Simulation summary

amorphous Ga-Zn oxide (Ga:Zn = 1:1), Ga atom (bonded to 4 O; to 5 O without the defect; 2.01 Å from the defect) at an O vacancy (charge +2; the missing O was bonded to 2 Ga and 1 Zn; nearest metals Ga at 2.0 Å, Ga at 2.4 Å, Zn at 2.7 Å, Ga at 3.5 Å and Ga at 3.7 Å) by r2SCAN (remark: not checked against measurements; a learned potential made the glass; without the cell's charged background, about 0.2 eV higher per unit of positive charge; with the core hole its sign may differ) → initial-state Ga 1s core-level shift (CLS) from the mean Ga binding energy in the defect-free film 0.74 eV, initial-state gallium 1s core-electron binding energy minus that of the same atom without the defect 0.53 eV
Si, Au-Bi pair (AuSi–BiSi), charge +1, spin 3/2, about C3v symmetry, nucleus: Si with 3 Si at 2.34 Å and 1 Bi at 2.62 Å, 4.41 Å from the atom with the most spin, mean of 3 alike by r2SCAN on HSE06 geometries (remark: the ground state is unsure; the isotropic part lacks core polarization) → isotropic hyperfine interaction with the ²⁹Si nucleus -3.65 MHz, anisotropic part b of the silicon-29 hyperfine interaction (where A∥ = a + 2b) -2.37 MHz
EtOH adsorbed on fluorinated MgO(111), with 13.1 bridging F per nm², molecular adsorption, coverage 1.09 nm⁻² by r2SCAN+rVV10 → minimum non-bonding separation of adsorbate O from surface Mg 3.28 Å
amorphous gallium zinc oxide with an atomic Ga:Zn ratio of 5:1, O atom (bonded to 2 Ga and 2 Zn; 3.28 Å from the defect) at an O vacancy holding one H (charge +1; as H on metal; the missing O was bonded to 3 Ga; nearest metals Ga at 1.8 Å, Ga at 2.3 Å, Ga at 3.1 Å, Zn at 3.1 Å and Ga at 3.5 Å) by LAK on r2SCAN geometries (remark: such values missed their lab check; a learned potential made the glass) → C_Q(¹⁷O) -2.23 MHz
bare hexagonal La2O3(0001), band of the symmetric C-H stretch of CH3 bonded to N (one mode per cell) at the reacting site after the step SiMe3(NMe2) → SiMe3* + NMe2*, 1.2 nm² cell by r2SCAN+rVV10 (remark: not checked against measurements; the product may have lower forms) → out-of-plane IR intensity per cell 24 km/mol
NbAs (I41md), free-standing 0.69 nm thick (100) film, 4 atomic layers, with 2.4 F atoms/nm² adsorbed in an ordered layer on the top face, 300 K, current along [010] by RPBE on rescaled r2SCAN geometries (remark: not checked against measurements; a slightly lower magnetic state may exist) → width-normalized ballistic conductance 3.09 G₀/nm, Sharvin conductance per unit cross section G$_{Sh}$/A 0.343 ×10¹⁵ S/m², area-normalized ballistic conductance relative to bulk 6.41, fraction of bulk conductivity at the same constant scattering time 2.96
amorphous 1:3:2 indium-gallium-zinc oxide, O atom (bonded to 2 Ga and 1 Zn; 3.31 Å from the defect) at an O vacancy with one H 2.1 Å away (charge -1; as H on metal; the missing O was bonded to 1 In, 1 Ga and 1 Zn; the metals nearest to the vacant site are Zn at 1.5 Å, Ga at 1.6 Å, In at 2.4 Å, Ga at 3.1 Å and Zn at 3.3 Å) by r2SCAN (remark: not checked against measurements; a learned potential made the glass; the structure isn't a minimum in HSE06; metals trap two of the electrons, and in HSE06 such forms are almost never as stable as charge +1; without the cell's charged background, about 0.2 eV higher per unit of positive charge; with the core hole its sign may differ) → initial-state O 1s core-level shift (CLS) from the mean O binding energy in the defect-free film 0.27 eV, initial-state oxygen 1s core-electron binding energy minus that of the same atom without the defect 0.13 eV
HF-induced splitting of SiH$_{2}$(GeH$_{3}$)-GeH$_{3}$ (SiGe model cluster) at its Si–Ge bond under aqueous conditions, 2 added explicit waters, c(etchant) = 1 mol/L, along the associative path by ωB97M-V/SMD//B3LYP-D4 (remark: this method missed its lab check) → ΔE$_{elec}$ of the reactant complex vs. separated reactants -20.2 kJ mol⁻¹, ΔE$_{el}$(separated reactants → TS1, Si–F formation + 2 H transfers) 51.6 kJ mol⁻¹, electronic energy of the adduct intermediate relative to the separated reactants 51.6 kJ mol⁻¹, electronic energy of TS2 (Si-Ge bond cleavage and H transfer) relative to the separated reactants 56.3 kJ mol⁻¹, product complex (PC) electronic energy relative to infinitely separated reactants -82.4 kJ mol⁻¹
Pt(111) + ¼ ML O (fcc hollow, 2×2), etch step *Pt + *OH + HCl(g) → *Pt-Cl + H2O(g) (HCl turning OH into H2O; once the site has reacted with 1 HCl), 1.07 nm² slab cell by r2SCAN+rVV10 (remark: not checked against measurements; its electronic state is in doubt) → pre-reaction adsorption energy, negative for a bound state -0.43 eV, energy change of reaction, separated reactants to products after desorption -0.97 eV, ΔE (separated reactants → separated products, best site) -1.03 eV, reaction energy with products still adsorbed, relative to the separated reactants -1.86 eV, desorption energy of the product molecule 0.89 eV
(0001) face of β-Si$_{3}$N$_{4}$ bearing 6.0 NH$_{2}$ and 6.0 NH per 100 Å², reaction N-SiH(NMe2)2* + N → N-Si(NMe2)2* + NH (hydrogen abstraction by a radical; following N-H* + SiH(NMe2)3 → N-SiH(NMe2)2* + HNMe2; the grafted Si is bonded to one NH of the surface), A$_{cell}$ = 1.50 nm² by r2SCAN+rVV10 → TS bond length of the new N-H bond 1.28 Å, saddle-point distance R(Si···H) of the bond broken in the reaction 1.80 Å, lower bound on the imaginary frequency of the transition state 1192 cm-1
Ru(0001) with 1 ML of H in fcc sites, C atom (in a molecule with no bond to the surface; bonded to 3 H and Al; one of 2 alike) of intact adsorbed AlMe2(OiPr), surface concentration Γ = 0.99 nm⁻² by PBEsol ΔSCF on r2SCAN+rVV10 geometries (remark: not checked against measurements; at best metastable, as a reacted form is lower) → C 1s core-level shift vs. C bonded to 3 H and Al in gaseous AlMe2(OiPr) (adsorbate-free surface work function added) -1.64 eV
SiO$_{2}$(101) (α-cristobalite, 4.9 single silanols/nm²), band of the C-C stretch of CH bonded to two C and Hf (the lower in wavenumber of 2 such; one mode per cell) at the reacting site after the step O-H* + Hf(MeCp)2Me(OMe) → O-Hf(MeCp)Me(OMe)* + MeCpH, 1.6 nm² per periodic cell by PBEsol (remark: not checked against measurements; the product may have lower forms; rough, from few k-points) → in-plane IR intensity per cell (x + y) 1.8 km/mol
diffusion of W atoms in bulk W by RPBE (remark: the same calculation in r2SCAN missed its lab check) → migration barrier of the W vacancy 1.69 eV
unsupported (101) thin film of I41/amd anatase TiO$_{2}$ with a thickness of 4 metal-atom layers, 2×1 cell with per-face substitution 1 × (3 O ⟶ 2 N), 39 Å² cell area by HSE06 on r2SCAN+rVV10 geometries (remark: not checked against measurements; the k-mesh can miss a band edge) → electron affinity measured from the bulk E$_{C}$ to the mean of the two surface vacuum levels 3.79 eV
SiO$_{2}$/Si$_{3}$N$_{4}$ stack, N atom (bonded to 2 Si at 1.73 to 1.79 Å and 1 Sb at 2.07 Å; bonded to the added Sb; 5.0 Å into the amorphous Si3N4 from the other interface) at a Si dangling bond (backed by three N) with Sb in place of the Si (charge +1; spin moment 1 μB; 6.7 Å into the amorphous Si3N4 from the interface) in a stack by r2SCAN ΔSCF on HSE06 geometries (remark: atoms' shifts narrowly missed their lab check; one small model of the interface; the mean of any spin-split line) → ΔE$_{B}$(N 1s) referenced to the average line position inside the a-Si$_{3}$N$_{4}$ layer without the defect 0.33 eV
SiH$_{3}$Cl(ads) → SiH$_{2}$Cl(ads) + H(ads) on C54 TiSi$_{2}$(111) (Si termination, CH$_{3}$CH(CH$_{3}$)O precoverage 4.4 nm⁻²), slab cell with a surface area of 1.36 nm² by rev-vdW-DF2 (remark: this method missed its lab check on clean surfaces' barriers; the surface itself rearranges; the layer rearranges into a lower form than its reference; an adsorbed state may be short-lived; the layer has a lower arrangement that the search missed; counts from the reactant's rearranged layer; the top may be too high, as its layer is in a higher form than the reactant's; the search may have missed a lower arrangement of the layer) → E$_{a}$ from the adsorbed reactant 0.49 eV